First-principles data

In-Zn-O in the amorphous phase (In:Zn at. ratio 1:5), In atom (bonded to 6 O; 3.59 Å from the defect) at an O vacancy holding two H (charge +2; as one H on metal and a hydroxyl; the missing O was bonded to 4 Zn; nearest metals Zn at 1.7 Å, Zn at 2.0 Å, Zn at 2.2 Å, Zn at 2.6 Å and In at 3.1 Å)
functional: HSE06 on r2SCAN geometries
remark: such values missed their lab check, which had only other elements; a learned potential made the glass; includes a lasting rearrangement of the glass; the sign means little, as η is near 1
C_Q(¹¹⁵In): 92 MHz

amorphous In-Ga-Zn-O (In:Ga:Zn = 3:2:1), O atom (bonded to 4 In; to 3 In without the defect; 3.80 Å from the defect) at interstitial H (charge +1; as a hydroxyl; nearest metals In at 2.6 Å, In at 2.7 Å, In at 2.7 Å, Ga at 2.8 Å and In at 3.0 Å)
functional: r²SCAN
remark: such values missed their lab check; a learned potential made the glass
oxygen-17 quadrupolar coupling C_Q: 5.28 MHz
asymmetry parameter η of the electric field gradient tensor: 0.33